Simulation summary

We ran r²SCAN on Cu on Ga's site next to Si on Ga's site in zinc-blende GaAs (space group F-43m) and found that its transition level above valence band (0/-1) is 0.22 eV.
When magnesium on the silicon site adjacent to aluminum on the silicon site (MgSi–AlSi) in quartz (silica) (space group P3_221) is calculated with r²SCAN (remark: Al_Si–Mg_Si(-3) may not be converged), the transition level above valence band (-2/-3) is 4.02 eV.
When interstitial hydrogen (H_i) in magnesium selenate (space group Pnma) is calculated with r2SCAN with HSE06 band edges, the transition level above valence band (+1/0) is 3.28 eV, the transition level below conduction band (+1/0) is 2.35 eV, the transition level above valence band (0/-1) is 3.39 eV and the transition level below conduction band (0/-1) is 2.24 eV.
We ran DD-RSH-CAM on zirconium on the scandium site (ZrSc) in Ba1 O10 Sc2 Si3 (space group P2_1/m) and found that its transition level above valence band (+1/0) is 6.86 eV, its transition level below conduction band (+1/0) is 1.91 eV, its transition level above valence band (0/-1) is 7.76 eV and its transition level below conduction band (0/-1) is 1.01 eV.
When interstitial H in Mg2ZnSeS2 (space group Cmc21) is calculated with HSE06, the transition level above valence band (+1/-1) is 2.27 eV and the transition level below conduction band (+1/-1) is 1.54 eV.
When a sulfur-site vacancy (VS) in monoclinic gallium(III) sulfide (site 4a: 0.2 0.09 0.63) is calculated with r2SCAN with HSE06 band edges, the transition level above valence band (+2/0) is 0.52 eV, the transition level below conduction band (+2/0) is 2.43 eV, the transition level above valence band (0/-1) is 2.44 eV, the transition level below conduction band (0/-1) is 0.51 eV, the transition level above valence band (-1/-2) is 2.48 eV and the transition level below conduction band (-1/-2) is 0.46 eV.
We ran HSE06 on gallium on the germanium site (GaGe) in Ge1 O6 S2 (space group P2_1/c) and found that its transition level above valence band (+2/+1) is 0.47 eV, its transition level below conduction band (+2/+1) is 4.59 eV, its transition level above valence band (+1/0) is 1.33 eV, its transition level below conduction band (+1/0) is 3.74 eV, its transition level above valence band (0/-1) is 1.35 eV and its transition level below conduction band (0/-1) is 3.72 eV.
We ran HSE06 on aluminum on the tin site (AlSn) in Cd2 P4 Si1 Sn1 (space group I-4) (remark: further charges may be stable) and found that its transition level above valence band (+1/-1) is 0.13 eV and its transition level below conduction band (+1/-1) is 1.82 eV.
When chromium on the tungsten site (CrW) in bismuth tungstate (space group Pca2_1) is calculated with DD-RSH-CAM, the transition level above valence band (-3/-4) is 3.41 eV and the transition level below conduction band (-3/-4) is 0.55 eV.
When sulfur on the oxygen site (SO) in monoclinic hafnium oxide (space group P2_1/c) is calculated with HSE06, the transition level above valence band (+4/+2) is 1.46 eV, the transition level below conduction band (+4/+2) is 4.22 eV, the transition level above valence band (+2/0) is 2.02 eV, the transition level below conduction band (+2/0) is 3.66 eV, the transition level above valence band (0/-1) is 5.57 eV and the transition level below conduction band (0/-1) is 0.12 eV.
We ran HSE06 on oxygen on the arsenic site (OAs) in As1 Cd1 P1 Si1 (space group I2_12_12_1) and found that its transition level above valence band (+1/-1) is 1.16 eV and its transition level below conduction band (+1/-1) is 0.69 eV.
We ran DD-RSH-CAM on an oxygen-site vacancy (VO) in magnesium tin oxide Mg6SnO8 (space group Fm-3m) (24e (0.24, 0, 0)) (remark: further charges may be stable; The perfect crystal gains by a distortion that a defect or a carrier set off in another calculation, so it is probably unstable at 0 K, and these numbers are for the undistorted form) and found that its transition level above valence band (+2/+1) is 3.55 eV, its transition level below conduction band (+2/+1) is 3.96 eV, its transition level above valence band (+1/0) is 4.16 eV and its transition level below conduction band (+1/0) is 3.35 eV.
We ran DD-RSH-CAM on Si on Ga's site in InGa7O12 (space group P-1) (site 2i at 0.42 0.41 0.79) and found that its transition level above valence band (+1/0) is 5.38 eV and its transition level below conduction band (+1/0) is 0.03 eV.
When interstitial hydrogen adjacent to arsenic on the silicon site (H_i–As_Si) in zinc-blende SiGe (compositionally ordered alloy) is calculated with HSE06 (remark: As_Si–H_i(0) can rearrange into a lower defect; As_Si–H_i can rearrange into a lower defect), the transition level above valence band (+2/0) is 0.07 eV and the transition level below conduction band (+2/0) is 1.03 eV.
When an aluminum-site vacancy adjacent to silicon on the aluminum site (VAl–SiAl) in alpha-alumina (space group R-3c) is calculated with PBE0 (remark: Si_Al–v_Al can rearrange into a lower defect), the transition level above valence band (+1/0) is 1.57 eV, the transition level above valence band (0/-1) is 1.72 eV and the transition level above valence band (-1/-2) is 2.03 eV.
We ran DD-RSH-CAM on sulfur on the phosphorus site (SP) in As1 In3 P2 (space group Cc) (site 4a: 0.38 0.42 0.13) and found that its transition level above valence band (+1/0) is 1.12 eV and its transition level below conduction band (+1/0) is 0.00 eV.